HSE gives Cu2CdSiSe2S2 (space group C2) a theoretical band gap of 1.9 eV.
HSE gives MoAl31Bi16Sb16 (space group C2, monoclinic) a theoretical band gap of 0.6 eV.
r²SCANh predicts that Ag24ReP23S24 (space group P1, triclinic) has a theoretical band gap of 1.0 eV.
HSE gives In3SbS2 (space group Cc, monoclinic) a theoretical band gap of 0.6 eV.